DFT results

Pd6Ca8Sr [R-3]; r²SCAN; NN Ca–Pd separation 2.99 angstrom; NN Sr–Pd separation 3.11 angstrom
Zr6OS [R-3]; r²SCAN; ρ × λ (worst axis) 35.9 ×10⁻¹⁶ Ω m²
CaSnO3 [Cmcm]; r2SCAN + SOC; valence-band spin splitting Δv 0.00 meV; valence-band spin-splitting coefficient α 0.00 eV Å; spin splitting ΔCB 0.00 meV; CB spin-splitting coefficient α 0.00 eV Å
Ba8InAl2 [Immm]; r²SCAN; magnetic moment at the In site -0.04 Bohr magnetons; magnetic moment at the Al site -0.07 Bohr magnetons